Simulation summary

| Crystal | Symmetry | Case | Method | Remark | Result |
|---|---|---|---|---|---|
| 2H-aluminium nitride | - | calcium atom occupying an aluminum lattice site next to a hydrogen interstitial defect, net spin 0 μB at charge 0 and 1 μB at charge -1, in a metastable form at charge -1 | DFT (r2SCAN) | one charge is never the lowest (negative U); from an extrapolated curve; such values missed their lab check | energy released on relaxing charge state -1 from the equilibrium geometry of charge state 0 to its own 1.82 eV |
| beta-gallium sesquioxide | No. 12 | sulfur atom occupying an oxygen lattice site, on the O site with 3 Ga neighbours at a mean 1.91 Å, net spin 0 μB at charge +4 and 1 μB at charge +3, in a metastable form at charge +4 | DD-r2SCAN | it has rearranged away from the named sites; the same atoms are lower as another defect; a lower electronic state was found; one charge is never the lowest (negative U); from an extrapolated curve; such values missed their lab check | energy released on relaxing charge state +3 from the equilibrium geometry of charge state +4 to its own 2.81 eV |
| 4H-carborundum | - | boron atom occupying a carbon lattice site next to a magnesium atom occupying a silicon lattice site, on the quasi-cubic site of C and the quasi-cubic site of Si, net spin 1 μB at charge +2 and 2 μB at charge +1 | HISS | it has rearranged away from the named sites; one charge is never the lowest (negative U); the same atoms are lower as another defect; such values missed their lab check | energy released on relaxing charge state +2 from the equilibrium geometry of charge state +1 to its own 0.48 eV; Huang–Rhys S of the final charge state +2 after a vertical transition at the geometry of charge state +1 11; effective vibrational quantum ħΩ at charge +2 along the generalized coordinate Q between charge states +2 and +1 38 meV; energy released on relaxing charge state +1 from the equilibrium geometry of charge state +2 to its own 0.54 eV; Huang–Rhys S of the final charge state +1 after a vertical transition at the geometry of charge state +2 12; effective vibrational quantum ħΩ at charge +1 along the generalized coordinate Q between charge states +2 and +1 39 meV |
| β-trisilicon tetranitride | No. 176 | carbon atom occupying a silicon lattice site next to a titanium atom occupying a silicon lattice site, net spin 0 μB at charge -2 and 1 μB at charge -3, in a metastable form at charge -2 | HISS | it has rearranged away from the named sites; such values missed their lab check | energy released on relaxing charge state -2 from the equilibrium geometry of charge state -3 to its own 0.77 eV; Huang–Rhys S of the final charge state -2 after a vertical transition at the geometry of charge state -3 10; effective vibrational quantum ħΩ at charge -2 along the generalized coordinate Q between charge states -2 and -3 64 meV; energy released on relaxing charge state -3 from the equilibrium geometry of charge state -2 to its own 0.79 eV; Huang–Rhys S of the final charge state -3 after a vertical transition at the geometry of charge state -2 11; effective vibrational quantum ħΩ at charge -3 along the generalized coordinate Q between charge states -2 and -3 61 meV |